First-principles data

According to r²SCAN+U+rVV10 shifted to the HSE06 gap, MnCdH₂Cl₈ (C2/m, No. 12) has a calculated onset–gap separation (E_onset − E_gap) of 0.29 eV, a lowest photon energy with direct absorption coefficient α_dir ≥ 10 μm⁻¹ of 2.67 eV, a direct contribution to the absorption coefficient at 589 nm of 0.76 per μm and an ideal solar cell efficiency for a 0.5 μm thick absorber with direct absorption only of 17.8 %.
According to r²SCAN+U, MoCa₂NaF₈ (Cmmm, No. 65) has an electron effective mass along a of 0.64 mₑ, an electron effective mass along the c axis of 0.69 mₑ and a conduction-band effective mass along b of 0.70 mₑ.
According to DFT (r2SCAN), MnB₂H₈ (I4₁/acd, No. 142) has an antiferromagnetic transition temperature of 100 K, a magnetic transition temperature from mean-field theory (MFT) of 158 K, a Curie–Weiss temperature of -179 K, a total magnon bandwidth W_mag of 16 meV and a maximum spin-wave velocity of 7.8 km s⁻¹.
At the DFT (r2SCAN) level, Sn₆Ni₆Ca (Immm, No. 71) shows a DOS at the Fermi level (SOC included) of 0.59 per eV per atom.
At the DFT (r2SCAN) level, Au₈Pd₃ (C2/m, No. 12) shows an unscreened plasma frequency of 6.21 eV, a Fermi-surface rms average of v_F of 9.79 ×10⁵ m/s, a bulk resistivity × electron mean free path of 13.0 ×10⁻¹⁶ Ω m², an ω_p,min of 5.75 eV, a largest intraband plasma frequency of 7.00 eV and an electrical resistivity times electron mean free path (ρ·λ) for transport along the best axis of 10.5 ×10⁻¹⁶ Ω m².
At the r²SCAN+rVV10 level, La₂Sb₂TeS (P4mm, No. 99) shows a Te 5s orbital occupancy per atom of 1.6, an occupied Te 5s band center relative to the Fermi level of -10.79 eV, a Te 5p orbital occupancy per atom of 4.4, an occupied Te 5p band center relative to the Fermi level of -2.49 eV, a S 3p orbital occupancy per atom of 4.7 and an occupied S 3p band center relative to the Fermi level of -2.45 eV.
According to DFT (r2SCAN), orthorhombic MgKCl₃ has a minimum magnesium–chlorine bond distance d_min of 2.51 Å and a minimum potassium–chlorine bond distance d_min of 3.14 Å.
According to hybrid DFT (HSE06), InMnKF₆ (P3̄1c, No. 163) has a calculated minimum direct band gap of 4.33 eV.
According to DFT (r2SCAN), Sc₂Sr₂Ge₂O (I4/mmm, No. 139) has an O 2p orbital occupancy per atom of 5.0 and an occupied O 2p band center relative to the Fermi level of -5.88 eV.
According to DFT (r2SCAN), PaTl₃F₇ (Cm, No. 8) has a conduction-band effective mass along b of 0.67 mₑ, an electron effective mass m_e* at 8° from a of 1.1 mₑ and a m_e* (8° from c*) of 3.7 mₑ.
According to DFT (r2SCAN), IrYB (P6̄m2, No. 187) has a calculated band gap in the presence of spin-orbit coupling of 0.00 eV.
At the DFT (r2SCAN) level, Cr3PtB3 (Cmcm) shows a Cr 3d projected DOS at the Fermi level (states/eV per Cr atom) of 0.53, a Pt 5d projected DOS at the Fermi level (states/eV per Pt atom) of 0.13 and a B 2p projected DOS at the Fermi level (states/eV per B atom) of 0.13.